Simulation summary

DFT (r2SCAN) predicts that Co2Zn in I4/mmm has a magnetization M of 1.09 μB per atom.